Calculated properties

PBEsol on HSE06 geometries predicts that the As–Ca complex (As_N–Ca_Ga) in wurtzite gallium(III) nitride (charge 0, spin 1/2, about C3v symmetry, nucleus: Ga with 4 N at 1.92 to 2.02 Å, 5.06 Å from the atom with the most spin, mean of 3 alike) (remark: the isotropic part lacks core polarization) has an isotropic hyperfine parameter a(⁶⁹Ga) of -5.96 MHz and a Ga-69 dipolar hyperfine constant A_dip (A∥ = A_iso + 2A_dip) of 1.64 MHz.

PBEsol on HSE06 geometries gives the N–Li complex (N_O–Li_i) in monoclinic gallia (charge +1, spin 1/2, on the O site with 3 Ga at a mean 1.87 Å, about C1 symmetry, nucleus: Ga with 3 O at 1.83 to 1.86 Å and 1 N at 1.89 Å, 1.89 Å from the atom with the most spin) (remark: the isotropic part lacks core polarization) an isotropic hyperfine parameter a(⁶⁹Ga) of -114 MHz and a Ga-69 dipolar hyperfine constant A_dip (A∥ = A_iso + 2A_dip) of 2.75 MHz.